According to DFT-PBEsol, Ga1 N1 Ti1 V1 [P6_3mc] has a bulk modulus of 184 GPa.

At the Kwant, on bands from HSE06 with spin-orbit coupling level, Cs2 O2 Pb1 [P-1] shows a tunnelling current at a reverse bias of 0.3 V of -3.8 log₁₀ of A/cm².

At the r²SCAN+rVV10 level, Bi1 Br6 Cs2 Hg1 [Fm-3m] shows a density of 5.08 g/cm³, an energy above competing phases of 75 meV/atom, a cohesive energy of 2.61 eV/atom and a states at Fermi level of 0.20 per eV per atom.

According to DFT (r2SCAN), In1 S4 Sb1 [P2/m] (gap: HSE06, wavelength: 589, thickness: 500) has a theoretical Kane energy of the transition across the least direct gap of 0.00 eV.